DFT results

We ran DFT (PBEsol) on PbSn in R-3m (+1.5% biaxial strain in the (10-10) plane) and found that its theoretical electronic band gap is 0.00 eV. We ran HSE06@PBE on Ga$_2$InAlP$_4$ in P3m1 (P3m1 order with 30% unlike pairs) and found that its theoretical electronic band gap is 1.79 eV. We ran r2SCAN meta-GGA on famatinite Cu$_3$SbS$_4$ in I$\bar{4}$2m (+3% biaxial strain in the (100) plane) and found that its theoretical electronic band gap is 0.00 eV. As measured, unstrained Cu3SbS4 (famatinite, I-42m) has a band gap of 0.74 eV (298 K). When SnF2Br2 in Cmmm is calculated with HSE06 hybrid DFT, the theoretical electronic band gap is 2.61 eV. We ran r2SCAN meta-GGA on Al$_3$Zn in Pm$\bar{3}$m and found that its theoretical electronic band gap is 0.00 eV. We ran HSE06 hybrid DFT on Pb3Zn3STe5 in P3m1 and found that its theoretical electronic band gap is 1.35 eV. We ran GW (G0W0@PBE) on GeSiC2 in P-6m2 and found that its theoretical electronic band gap is 1.97 eV. We ran HSEsol on IrSbSe in Pca2$_1$ (on the lattice of IrSbS) and found that its theoretical electronic band gap is 1.44 eV.